Computed values

[DFT-PBE] cadmium zinc oxide CdZn3O4 [Cm] (remark: doubtful: it includes the strain energy of another functional's geometry): formation enthalpy = -1.29 eV per atom
[PBE+D2] SbVSe4 [P-6m2], +2% biaxial strain parallel to (0001): computed bandgap = 0.00 eV
[GLLB-SC] GeSiO4 [Cmmm], pressurized to 2 GPa: computed bandgap = 5.05 eV
[PET-OMat-S (machine-learned potential)] intermetallic MnFe2Ni2 [P4/mmm], -2.25% uniaxial deformation along [001], cell otherwise fixed: strain energy = 4.459 meV/atom, uniaxial stress (tension positive) = -5.579 GPa
[DFT-PBE] TiLaO2Te [P4/mmm]: mean atomic volume = 18.9 Å3/atom
[PBE+U] lithium iron oxide LiFe11O17 [Cm]: mean atomic volume = 13.0 Å3/atom
[PET-OMat-S (machine-learned potential)] copper bismuth telluride CuBiTe2 [R3m]: single-crystal elastic constant C11 = 40.60 GPa, single-crystal elastic constant C12 = 29.97 GPa, single-crystal elastic constant C13 = 29.13 GPa, single-crystal elastic constant C33 = 61.64 GPa, single-crystal elastic constant C44 = -8.30 GPa
[GW (G0W0 from PBE)] YTaO4 [P-4m2], at 16 GPa: computed bandgap = 3.59 eV [measured: YTaO4 (phase not stated): optical gap = 5.1 eV (undoped, absorption and luminescence spectra)]
[DFT-PBE] ScAlO3 [R3m]: bulk modulus B = 193 GPa [measured: ScAlO3 (orthorhombic perovskite, Pnma): bulk modulus = 232 GPa (298 K)]
[PBE+D3(BJ)] niobium molybdenum sulfide NbMo3S8 [P-6m2], +3% biaxial strain parallel to (0001), zero out-of-plane strain (remark: doubtful): D(E) averaged from about 0.4 eV below to about 0.4 eV above EF = 0.195 states/eV per atom
[DFT-PBEsol] magnesium yttrium arsenide Mg3Y2As4 [P-43m]: computed lowest direct band-gap energy E_dir = 1.644 eV
[MACE-MPA-0 (machine-learned potential)] lead bismuth niobium oxide Pb2BiNbO6 [Amm2] (remark: without LO-TO splitting): ω_max(Γ) = 755 cm⁻¹